| Crystal | Space group | System | Functional | Remark | Result |
|---|---|---|---|---|---|
| Ti (titanium) | P6_3/mmc | Ge replacing Ti at the I_2 fault, (0001) plane, | r2SCAN meta-GGA | not checked against measurements; this method probably overstates the magnetism | segregation energy (on the site nearest the fault plane, negative if bound) -0.327 eV |
| Si(100)-(2×1) with H-Si-Si-H surface dimers (one H per dimer atom) | - | tricarbonyl(trimethylenemethane)ruthenium adsorbed on a full inhibitor layer of butylphosphonic acid (bound by BuPO3H2 + H* → PC4H10O3* + H2; 5.1 per nm²), 1.18 nm² cell | HSE06-D3(BJ)//r²SCAN+rVV10 | not checked against measurements | molecular adsorption energy (negative if bound) -0.43 eV |
| amorphous Al2O3 with 7.2 OH/nm² | - | reaction O-H* + WF6 → O-WF5* + HF at a full inhibitor layer of acetic acid (bound by AcOH + OH* → C2H3O2* + H2O; 5.4 per nm²), less one molecule per cell,, 1.11 nm² cell, gas at 10 Pa | transition-state theory on optB88-vdW//r²SCAN+rVV10 | not checked against measurements; one patch of a glass that a learned potential made; the reference layer relaxed to a lower form; the slab has a lower form; with estimated vibrations | Arrhenius activation energy of the reaction from the adsorbed state (400 °C) 1.68 eV; log10 of the rate constant of the reaction from the adsorbed state in s⁻¹ (400 °C) -1.6; log10 of the reverse rate constant in s⁻¹ (400 °C) 8.0; log10 of the reaction probability per collision (400 °C) -13.2 |
| Si•(O₂Si) dangling bond near the Si(110)/SiO2 boundary | - | 1.4 Å into the amorphous SiO2 from interface 1, total charge 0, reaction: Si-H → bare Si + H on a nearby anion | r²SCAN + transition-state theory with a kT/h prefactor | one path at one site in one model; the same calculation in HSE06 missed its lab check | log10 of the zero-point-corrected forward rate per second (at 125 °C) -29.2; log10 of the zero-point-corrected forward rate per second (at 400 °C) -11.8; log10 of the zero-point-corrected reverse rate per second (at 125 °C) 4.6; log10 of the zero-point-corrected reverse rate per second (at 400 °C) 8.2 |
| C2H6 adsorbate on the Al/Ir-terminated IrAl(110) facet | - | - | optB88-vdW//rev-vdW-DF2 | the same calculation in rev-vdW-DF2 missed its lab check on binding energies | harmonic free energy of adsorption at 10 Pa (200 °C) 0.67 eV; harmonic free energy of adsorption at 10 Pa (300 °C) 0.85 eV; harmonic free energy of adsorption at 10 Pa (400 °C) 1.03 eV |
| low-density non-crystalline InGaZnO4 (mass density 5.53 g/cm³) | - | Ga atom (bonded to 4 O at 1.84 to 1.86 Å), defect-free, quenched sample 8 | r2SCAN meta-GGA | such values missed their lab check; a learned potential made the glass; the sign means little, as η is near 1 | quadrupole coupling C_Q of ⁷¹Ga -6.9 MHz; field-gradient asymmetry η 0.98 |
| the reaction Co(acac)3(g) + AlH3(N(CH3)3)(g) → CoAl(s) + 11/2 C2H4(g) + HCN(g) + 6 CO(g) + 5 H2(g) | - | acac: acetylacetonate | optB88-vdW//rev-vdW-DF2 | this method missed its lab check, putting depositions too far uphill | electronic reaction energy 12.70 eV; reaction free energy with each gas at 1 bar (200 °C) -0.15 eV; reaction free energy with each gas at 1 bar (300 °C) -2.47 eV; reaction free energy with each gas at 1 bar (400 °C) -4.77 eV |
| ZrSiO4 (zirconium orthosilicate) | I4_1/amd | In substituting for Zr (In_Zr) | DD-RSH-CAM | a lower state may be missing; a charge may not be stable; this method missed its lab check on levels | emission width at 300 K (electron capture at charge 0) 0.84 eV |
| bare Cu(111) | - | reaction SiMe3Cl → C3H8ClSi* + H* (by C-H scission; SiMe3Cl = chlorotrimethylsilane), 0.88 nm² cell | r²SCAN+rVV10 | not checked against measurements | reaction energy (from the separated reactants to the adsorbed products, with the surface annealed) -0.24 eV |
| gas-phase dissociative ionization e⁻ + Mo(NtBu)2H → Mo(NtBu)H⁺ + NtBu + 2 e⁻ | - | - | r²SCAN-D4//ωB97X-D3(BJ) | not checked against measurements; the double hybrid and the other functionals disagree | thermochemical threshold energy at 0 K 11.23 eV |
| non-crystalline In-Zn oxide of metal composition In:Zn = 1:5 | - | O atom (bonded to 2 In and 2 Zn; 3.46 Å from the defect) at an O vacancy (charge 0; the missing O was bonded to 4 Zn; nearest metals Zn at 1.7 Å, Zn at 1.9 Å, Zn at 2.1 Å, Zn at 2.8 Å and Zn at 2.9 Å) | LAK on r²SCAN geometries | such values missed their lab check; a learned potential made the glass; it may ionize in a larger cell | quadrupole coupling C_Q of ¹⁷O 1.85 MHz |
| amorphous HfO2 with 6.7 OH per nm² | - | HfI4 adsorbed on a full inhibitor layer of butanethiol (bound by BuSH + OH* → C4H9S* + H2O; 3.3 per nm²), 1.19 nm² cell | ωB97M-V//r²SCAN+rVV10 | not checked against measurements; includes a rearrangement of the surface; one patch of a glass that a learned potential made | molecular adsorption energy (negative if bound) -1.56 eV |